Computed values

With r2SCAN, we obtain for an O atom (bonded to 3 In and 1 Ga at 1.88 to 2.44 Å) in low-density a-InGaZnO<sub>4</sub> (ρ = 5.53 g/cm³) (defect-free, melt-quenched sample 1) (remark: such values missed their lab check; a learned potential made the glass) a quadrupole coupling C_Q of ¹⁷O of 3.21 MHz and a field-gradient asymmetry η of 0.46.

With r2SCAN, we obtain for tin at the coincidence-lattice interface between the (111) face of Cu and the (0001) face of Ti (1 solute per 0.66 nm², 4:3 surface unit cell match, twist angle 30°, Ti strain -0.6% and -0.6%) (remark: not checked against measurements; an idealized interface, with no sites tried inside the Ti; the conductor would break within itself first) a free-surface segregation energy from a substitutional site in bulk Cu (negative if bound) (solute on the Cu fracture surface) of -1.51 eV.

Calculations on the reaction Al(C2H5)3* + ScCp2Cl* → Al(C2H5)3Cl* + ScCp2* on Al/Sc-terminated Al3Sc(111) with RPBE//rev-vdW-DF2 yield an activation barrier from the separately adsorbed reactants of 0.81 eV.

With r²SCAN+rVV10//rev-vdW-DF2, we obtain for CH<sub>3</sub>C(ads) on Mo(110) (periodic surface cell of 1.12 square nanometres) a mean formation energy per adsorbate (0.9 per nm², against CH4(g) and H2(g)) of 0.79 eV, a mean formation energy per adsorbate (1.8 per nm², against CH4(g) and H2(g)) of 0.77 eV, a mean formation energy per adsorbate (3.6 per nm², against CH4(g) and H2(g)) of 0.75 eV, a mean formation energy per adsorbate (5.3 per nm², against CH4(g) and H2(g)) of 0.92 eV, a mean formation energy per adsorbate (7.1 per nm², against CH4(g) and H2(g)) of 1.02 eV and a mean formation energy per adsorbate (8.0 per nm², against CH4(g) and H2(g)) of 1.15 eV.

Calculations on a C atom (in C6H17HfN2O; bonded to 3 H and C; one of 2 alike) of the adsorbed product of the step O-Hf(NEtMe)3* + H2O → O-Hf(NEtMe)2(OH)* + HNEtMe (earlier: Hf(NEtMe)4 binds at O-H and loses NEtMe as HNEtMe) on surface-hydroxylated m-HfO<sub>2</sub>(-111) (2.3 OH_t and 2.3 OH_br per nm²) (adsorbed at a surface density of 0.76 × 10¹⁴ per cm²) with PBEsol ΔSCF on r²SCAN+rVV10 geometries (remark: not checked against measurements; the product may have lower forms) yield a core-level C 1s binding-energy shift (relative to C bonded to 3 H and C in gaseous Hf(NEtMe)4) of -0.10 eV.

Calculations on ZrCl<sub>4</sub> on W(110) with one threefold-hollow O per two surface W atoms in a (2×1) arrangement (non-dissociative adsorption, θ = 0.88 nm⁻²) with r²SCAN+rVV10 (remark: at best metastable, as a reacted form is lower in r2SCAN+rVV10) yield a net Bader charge on the adsorbate of -0.07 e and a work function change on adsorption of 0.55 eV.

With r²SCAN+rVV10, we obtain for the band of the bend of OH bonded to three In (the lower in wavenumber of 2 such; 3 modes per cell) on hydroxylated bixbyite In2O3(111), with 3.4 bridging OH per nm² (1.8 nm² cell) (remark: not checked against measurements) an infrared intensity (per cell, field normal to the surface) of 6.1 km/mol.

Calculations on a Ga atom (bonded to 4 O; to 5 O without the defect; 2.31 Å from the defect) at an O vacancy (charge 0; the missing O was bonded to 3 Ga; nearest metals Ga at 1.4 Å, Ga at 1.6 Å, Ga at 2.3 Å, Zn at 3.2 Å and Ga at 3.3 Å) in amorphous Ga-Zn oxide (Ga:Zn = 2:1) with HSE06 on r²SCAN geometries (remark: such values missed their lab check; a learned potential made the glass; the sign means little, as η is near 1) yield a quadrupole coupling C_Q of ⁷¹Ga of 14.7 MHz.

Calculations on the reaction SiH2F* → SiH2* + F* on Mo/Si-terminated tetragonal MoSi2(110) with harmonic transition-state theory on r²SCAN+rVV10//rev-vdW-DF2 (remark: the same calculation in rev-vdW-DF2 missed its lab check on barriers) yield a log10 of the forward rate constant in s⁻¹ (200 °C) of 2.7, a log10 of the forward rate constant in s⁻¹ (300 °C) of 4.6, a log10 of the forward rate constant in s⁻¹ (400 °C) of 5.9 and a log10 of the backward rate constant in s⁻¹ (300 °C, per site at unit coverages) of 5.0.

Calculations on gaseous GeH2FCl (name: chlorofluorogermane) with ωB97M-V//ωB97X-D3(BJ) yield a Cl 3p share of the orbital emptied by vertical ionization of 72 %, a H 1s share of the orbital emptied by vertical ionization of 22 % and a root-mean-square radius of the orbital emptied by vertical ionization of 1.7 Å.

With r²SCAN on r²SCAN+rVV10 geometries, we obtain for an O atom (in C5MoO5; bonded to C; O-C 1.15 Å; one of 3 alike) of reacted Mo(CO)6 (split into C5MoO5 (on Si) and CO (on Si)) on Si(100)-p(2×2) (clean, buckled dimers) (adsorbed at a surface density of 0.85 × 10¹⁴ per cm²) (remark: other products may be lower) a Bader charge of O (ground state) of -1.17 e, a Bader charge of O (with the core hole, counting its charge) of -0.71 e, an adsorbate's gain of Bader electrons with the core hole (which overstates the charge transfer) of 0.29 and a range of the initial-state O 1s shifts over the like atoms (highest less lowest) of 0.33 eV.

Calculations on gaseous Ni(CO)2 (name: dicarbonylnickel) with ωB97M-V without VV10//ωB97X-D3(BJ) (remark: not checked against measurements) yield a mean static electronic polarizability of 9.26 Å³.

Calculations on the gas-phase reaction SiBr(CH3)3 → Si(CH2)(CH3)2 + HBr with PBE0-D3(BJ) yield a magnitude of the transition state's imaginary frequency of 165 cm-1, a C-H distance in the transition state (breaking bond) of 1.653 Å, a Si-Br distance in the transition state (breaking bond) of 3.593 Å and a Br-H distance in the transition state (forming bond) of 1.584 Å.

Calculations on CH<sub>2</sub>NH* → CH<sub>2</sub>N* + H* on the Al-terminated θ-CuAl<sub>2</sub>(001) surface with r²SCAN+rVV10//rev-vdW-DF2 (remark: the same calculation in rev-vdW-DF2 missed its lab check) yield an activation barrier from the adsorbed reactant of 1.61 eV and an energy of the transition state relative to the gas-phase reactant of -1.24 eV.

Calculations on the reaction [C4H10O3P]* + Ru(tmm)(CO)3 → [C4H10O3P]Ru(tmm)(CO)2* + CO (Ru(tmm)(CO)3 = tricarbonyl(trimethylenemethane)ruthenium) at a full inhibitor layer of butylphosphonic acid (bound by BuPO3H2 + OH* → PC4H10O3* + H2O; 3.4 per nm²), less one molecule per cell, on amorphous SiO2 with 4.1 OH per nm² (1.45 nm² cell) with rev-vdW-DF2//r²SCAN+rVV10 (remark: not checked against measurements; one patch of a glass that a learned potential made; the slab has a lower form) yield a reaction energy (from the separated reactants to the adsorbed products) of 0.69 eV and a reaction energy (from the separated reactants to the separated products) of 0.89 eV.

Calculations on the reaction CH3OH* → CH2OH* + H* on Si-terminated MnP-type RhSi(011) (axes b < a < c) with rev-vdW-DF2 (remark: this method missed its lab check) yield an activation barrier from the adsorbed reactant of 1.40 eV and an energy of the transition state relative to the gas-phase reactant of 0.51 eV.